First-principles data

When VCuF8 in #65 is calculated with r²SCAN+U, the total magnetic moment per atom is 0.00 μ_B/atom.
When CrMnF4 in #109 is calculated with r²SCAN+U, the cell volume per atom is 13.4 Å^3/atom.
We ran r²SCAN on CdNi4Lu in #216 and found that its volumetric mass density is 10.55 g/cc, its decomposition energy ΔEd (compound minus competing phases) is -52 meV atom⁻¹, its cohesive energy (E_coh) is 4.34 eV per atom and its total density of states (TDOS) at EF is 0.67 per eV per atom.
When fluorite protactinium dioxide is calculated with r²SCAN, the rigidity modulus is 111 GPa and the Young's modulus is 284 GPa.
When AgBe2BO3F2 in #155 is calculated with HSE, the theoretical bandgap energy is 4.73 eV.
When CaZnF4 in I41/a is calculated with r²SCAN, the volumetric mass density is 3.97 g/cc, the decomposition energy ΔEd (compound minus competing phases) is 13 meV atom⁻¹ and the cohesive energy (E_coh) is 4.58 eV per atom.
We ran r²SCAN on CrSbO3 in #62 and found that its largest altermagnetic band splitting is 0.31 eV, its mean altermagnetic band splitting is 0.048 eV and its stabilization energy of the best altermagnetic state over the best non-altermagnetic state is 1.4 meV per magnetic atom.
When FeCr3S6 in R3 is calculated with r²SCAN, the formation energy per atom is -0.90 eV per atom.
When Os3Ni2W in #11 (without spin polarization) is calculated with GGA-PBE, the formation energy per atom is -0.05 eV per atom.
We ran the RPA on formation and cohesion (on PBEsol's orbitals) on C14 Be2Mo and found that its ΔEf^RPA is -0.31 eV per atom and its atomisation energy per atom within the random phase approximation (RPA) is 4.57 eV per atom.
When AcCaF5 in #123 is calculated with PBE0, the bandgap calculated with the PBE0 hybrid functional is 9.65 eV.
We ran r²SCAN+U on FePO4 in P-1 and found that its theoretical smallest direct band-gap energy Eg,dir is 3.00 eV.